Calculated properties

compound, case, functional, remark, result
amorphous InGaZnO4, "O atom (of a hydroxyl; neighbours Ga at 1.95 Å (which has 4 O), Ga at 1.95 Å (5 O); H at 0.976 Å; 0.98 Å from the defect) at interstitial H (charge -1; as a hydroxyl; nearest metals Ga at 2.4 Å, Ga at 2.5 Å, Zn at 2.8 Å, Ga at 2.9 Å and Ga at 3.1 Å)", HSE06 ΔSCF on r2SCAN geometries, "a learned potential made the glass; metals trap two of the electrons, and in HSE06 such forms are almost never as stable as charge +1; without the cell's charged background, about 0.2 eV higher per unit of positive charge", core-level O 1s binding-energy shift (relative to its element's mean in the defect-free film) 2.22 eV
α-cristobalite SiO₂(101) surface with 4.9 single silanol groups per nm², "O atom (in C2H7HfO2S; bonded to C and Hf; one of 2 alike) of the adsorbed product of the step O-Hf(OMe)3* + H2S → O-Hf(OMe)2(SH)* + MeOH (earlier: Hf(OMe)4 monomer binds at O-H and loses OMe as MeOH), coverage 0.61 per nm²", HSE06 ΔSCF on r2SCAN+rVV10 geometries, not checked against measurements; the product may have lower forms, core-level O 1s binding-energy shift (relative to O bonded to C and Hf in gaseous Hf(OMe)4) 0.30 eV